{"compound": "one F atom on free-standing monolayer 1H-WS2 with two S vacancies, one in each face and as close as they can be", "method": "RPBE-D3(0) on r²SCAN+rVV10 geometries", "remark": "r2SCAN+rVV10 missed the one such barrier measured; bonds of the sheet break open; only between two bound sites, not for getting free; partly strain, at r2SCAN+rVV10's lattice constant", "ΔE‡ for passage through the sheet (from the landing site) [eV]": 3.22}
{"compound": "atomic Ru adsorbed on Ru/Si-terminated CsCl-type RuSi(110) precovered with 4.1 F per nm²", "system": "0.97 nm² cell", "method": "optB88-vdW//rev-vdW-DF2", "remark": "the same calculation in rev-vdW-DF2 missed its lab check on clean surfaces; the surface itself rearranges", "formation energy against Ru(s) [eV]": 1.46, "change in E_ads with respect to the pristine surface (positive = less strongly bound) [eV]": -0.31}
{"compound": "zinc-blende ZnS", "space_group": "F-43m, no. 216", "system": "pair made of a chlorine substitutional on sulfur and a vacant zinc site, in its lowest form at each charge", "method": "DD-r²SCAN", "remark": "not checked against measurements", "charge-state -1 relaxation volume, Fermi level pinned to the valence band edge [Å³]": -5.0, "V_rel (q = -1, E_F = CBM) [Å³]": -14.9, "slope of defect formation energy vs. (001) biaxial tensile strain, charge state -1, Fermi level at VBM [meV/%]": 20, "strain coefficient of the formation energy for uniaxial stress along [110], tension positive, charge state q = -1, E_F = VBM [meV/%]": 10}
{"compound": "alpha-quartz SiO2", "space_group": "P3221", "system": "B on Si's site next to Mg on Si's site, charge -1, atom: O with 1 O at 1.57 Å, 1 Si at 1.82 Å and 1 Mg at 1.92 Å, part of the defect", "method": "r²SCAN ΔSCF", "remark": "such values missed their lab check", "O 1s BE shift due to initial-state effects, relative to the perfect lattice [eV]": -0.13}
{"compound": "ferroelectric LiTaO3", "system": "erbium substitutional on lithium", "method": "DFT (r2SCAN)", "Bader charge on Er for defect charge state q = +2 [e]": 2.19}
{"compound": "surface Co(CO)4 splitting into Co(CO)3 and CO, all adsorbed, on Co/Si-terminated CoSi(100) precovered with 3.4 CO per nm²", "system": "1.17 nm² cell", "method": "r²SCAN+rVV10//rev-vdW-DF2", "remark": "the same calculation in rev-vdW-DF2 missed its lab check on clean surfaces' barriers; it may split as it lands; only an estimate, as no saddle converged; the slab's lower magnetic state isn't used", "activation energy from the adsorbed reactant [eV]": 0.19}
{"compound": "4H-SiC (P63mc) with Be on 2.78% of the Si sites (1.3×10²¹ cm⁻³)", "system": "periodic array of neutral dopants, site beside 4 C (hexagonal), at the undoped r2SCAN lattice, site symmetry 3m, no spin-orbit coupling", "method": "HSE06 on r²SCAN geometries", "remark": "not checked against measurements", "calculated intrinsic band gap of the host material [eV]": 3.137}
{"compound": "α-Al2O3", "space_group": "R-3c", "system": "Ca on Al's site next to Zn on Al's site, in its lowest form at each charge", "method": "hybrid DFT (HSE06)", "remark": "not checked against measurements", "charge-state -1 relaxation volume, Fermi level pinned to the valence band edge [Å³]": 17.4, "V_rel (q = -1, E_F = CBM) [Å³]": 9.2}
{"compound": "amorphous In-Ga-Zn oxide (In:Ga:Zn = 3:2:1)", "system": "O atom (neighbours Ga at 1.83 Å (which has 3 O), Ga at 1.88 Å (4 O), Zn at 2.01 Å (4 O); 1.74 Å from the defect) at an O vacancy (charge 0; the missing O was bonded to 1 In, 1 Ga and 1 Zn; nearest metals Zn at 2.1 Å, In at 2.3 Å, Ga at 2.5 Å, Ga at 2.6 Å and Zn at 3.2 Å), 1 eV broadening, energy scale calibrated to ZnO's measured peak", "method": "r²SCAN with a full core hole", "remark": "such values missed their lab check; a learned potential made the glass", "leading-edge position of the O K-edge XAS at σ_abs = 0.25 Mb [eV]": 532.00, "absorption-weighted mean photon energy ⟨E⟩ at the O K edge from 528 to 548 eV [eV]": 539.23, "O K-edge XANES peak energy (peak 1 of 4) [eV]": 534.8, "photon energy of O K-edge absorption peak 2 of 4 [eV]": 536.9, "O K-edge XAS peak energy E_peak (3rd of 4) [eV]": 540.7, "O K-edge XANES peak energy (peak 4 of 4) [eV]": 544.1}
{"compound": "amorphous In-Ga-Zn oxide (In:Ga:Zn = 2:1:2)", "system": "In atom (bonded to 6 O; 3.49 Å from the defect) at an O vacancy with one H 3.2 Å away (charge -1; as H on metal; the missing O was bonded to 1 In, 1 Ga and 2 Zn; the metals nearest to the vacant site are Ga at 1.5 Å, In at 1.9 Å, Zn at 2.2 Å, In at 3.0 Å and In at 3.6 Å)", "method": "HSE06 on r²SCAN geometries", "remark": "such values missed their lab check, which had only other elements; a learned potential made the glass; metals trap two of the electrons, and in HSE06 such forms are almost never as stable as charge +1", "¹¹⁵In quadrupolar coupling constant C_Q [MHz]": 257}
{"compound": "HfZrO4", "space_group": "Pc, no. 7", "system": "pair made of a fluorine substitutional on oxygen and a tungsten substitutional on hafnium, polar orthorhombic phase, Hf and Zr in alternate (001) planes, charge 0, spin 3/2, on the O site with 2 Hf and 1 Zr at a mean 2.11 Å, about C1 symmetry, nucleus: O with 2 Zr at 2.01 to 2.14 Å and 1 W at 2.06 Å, 2.06 Å from the atom with the most spin", "method": "r²SCAN on HSE06 geometries", "local spin population from Voronoi analysis [electrons]": 0.113}
{"compound": "PtAl2", "space_group": "Fm-3m, no. 225", "system": "chlorine substitutional on aluminum", "method": "DFT (r2SCAN)", "remark": "not checked against measurements", "ΔE_f relative to the most stable Cl site (Pt-rich limit set by E_f = 0 for a native defect) [eV]": 0.87}
{"compound": "bare, unpassivated (10-10) GaN", "system": "surface Ga atom (bonded to 3 N, and to Cl of the adsorbate; 0.1 Å below the adsorbate-free surface's top heavy atom; one of 2 alike) beside intact adsorbed HfCl4, coverage 1.01 per nm²", "method": "PBEsol ΔSCF on r²SCAN+rVV10 geometries", "remark": "its lab check passed, but had no case like this", "ΔE_B(Ga 2p3/2) relative to the substrate line [eV]": 0.93}
{"compound": "HfF2(ads) → HfF(ads) + F(ads) on HfN(100) with mixed Hf/N termination", "method": "r²SCAN+rVV10//rev-vdW-DF2", "remark": "this method puts whole depositions too far uphill", "reaction energy relative to isolated adsorbed species, without coadsorbate interactions [eV]": 0.89}
{"compound": "bare W(110)", "system": "ordered monolayer of the phosphonic acid C11H23O3P (R-PO(OH)2 → RPO3H* + ½ H2, R = undec-10-enyl), 3.54 molecules per nm², 1 per cell", "method": "optB88-vdW on rev-vdW-DF2 geometries", "remark": "this kind of calculation missed its lab check; such changes were mostly too negative; noisy by about 0.05 eV", "ΔΦ [eV]": -1.96}
{"compound": "Ru(EtCp)2 adsorbed on hydroxylated monoclinic HfO2(001), with 7.6 bridging OH per nm²", "system": "coverage 0.95 per nm², intact", "method": "r²SCAN+rVV10", "deformation energy of the substrate [eV]": 0.08, "adsorbate preparation energy [eV]": 0.11, "interaction term of the adsorption energy, with adsorbate and surface in their deformed geometries [eV]": -1.22, "non-local van der Waals contribution to the adsorption energy [eV]": -0.79}
{"compound": "amorphous indium gallium zinc oxide with an atomic ratio of In:Ga:Zn = 3:1:2", "system": "O atom (bonded to 1 In, 1 Ga and 1 Zn; 2.93 Å from the defect) at an O vacancy holding one H (charge +1; as H on metal; the missing O was bonded to 1 In and 2 Zn; nearest metals Zn at 1.9 Å, Zn at 2.0 Å, In at 2.1 Å, In at 3.3 Å and Ga at 3.4 Å)", "method": "DFT (r2SCAN)", "remark": "not checked against measurements; a learned potential made the glass; without the cell's charged background, about 0.2 eV higher per unit of positive charge; with the core hole its sign may differ", "initial-state chemical shift of the O 1s binding energy from its mean in the defect-free film [eV]": 0.16, "initial-state chemical shift of the O 1s XPS binding energy from the same atom's defect-free value [eV]": 0.22}
{"compound": "Sn at the Ir(111)/TaN(0001) coincidence interface with Ta-terminated WC-type TaN", "system": "one solute atom per 1.02 nm², matched at 16:13 surface cells, rotated by 13.9°, TaN strained by 2.7% and 2.7%", "method": "RPBE", "remark": "the same calculation in r2SCAN missed its lab check; an idealized interface, with no sites tried inside the TaN; the conductor would break within itself first", "effect of solute on work of separation, per solute atom, Rice-Wang (positive = cohesion-enhancing, negative = embrittling), Ir-side fracture surface carrying the solute [eV]": -1.75}
{"compound": "short-circuited Pt(111)/Hf0.5Zr0.5O2(111)/Pt(111) capacitor with the film in the ferroelectric Pca2_1 phase", "system": "6 cation planes thick, ordered alloy, fcc Pt strained to fit the film, abrupt single-domain model, polarization counted from cubic fluorite, polarized from bottom to top, with one O vacancy just above cation plane 4 from the bottom (by its place in the cubic fluorite), on a site that is fourfold in the bulk, one per 45 Å², neutral cell", "method": "PBEsol with a finer k-mesh on r²SCAN+rVV10 geometries", "remark": "not checked against measurements; an electrode reconstructed; includes a change in the film far from the defect", "uncorrected E_vac relative to O2 at 0 K [eV]": 5.71}
{"compound": "interstitial H in amorphous In-W-Zn-O with an In:W:Zn atomic ratio of 3:1:2", "system": "charge -1, with H bonded to Zn at 1.69 Å, In at 2.13 Å, and 2.55 Å from the nearest O", "method": "DFT (r2SCAN)", "remark": "a learned potential made the glass; this method's wavenumbers just missed their lab check", "highest harmonic vibrational frequency of H [cm⁻¹]": 1252, "net Bader charge of H [e]": -0.43}
{"compound": "a-Ga-Zn-O (cation ratio Ga:Zn = 5:1)", "system": "Zn atom (bonded to 6 O at 1.93 to 2.41 Å), defect-free, quenched sample 3", "method": "DFT (r2SCAN)", "remark": "such values missed their lab check; a learned potential made the glass", "nuclear quadrupole coupling constant C_Q of ⁶⁷Zn [MHz]": -22.3, "quadrupolar asymmetry": 0.69}
{"compound": "pristine (110) face of NiAl", "system": "ordered monolayer of the alkyne C6H10 (R-C≡CH → RCC* + ½ H2, R = butyl), 4.33 molecules per nm², 1 per cell", "method": "rev-vdW-DF2", "remark": "this kind of calculation missed its lab check; such tilts were far too large", "polar angle of the tail axis measured from the substrate normal [degrees]": 41}
{"compound": "S-modified Mo(110) (4.8 S nm⁻² added to the bare surface)", "system": "recoil ejection of MoS from the surface, kick along the outward normal to the group MoS as a whole with ligands that it shared with its neighbours, which has 10 Mo-Mo, 1 Mo-S and 2 S-Mo bonds to the surface and whose Mo lies 1.74 Å below the highest atom, 0.84 nm² cell at 0 K, one trajectory after a recoil of 11.47 eV", "method": "r²SCAN molecular dynamics", "max. displacement in the slab as the MoS group gets clear [angstrom]": 0.70}
{"compound": "a shorted capacitor of wurtzite Al0.67Sc0.33N (0001) between Mo(110) electrodes", "system": "8 cation planes thick, ordered alloy with zigzag chains of the rarer cation, bcc Mo strained to fit the film, abrupt single-domain model, with 1/3 N removed for each outermost cation at its top interface, polarized toward the top interface", "method": "r²SCAN+rVV10", "remark": "not checked against measurements", "out-of-plane electric field E_z inside the film (negative if antiparallel to P) [MV/cm]": -0.3}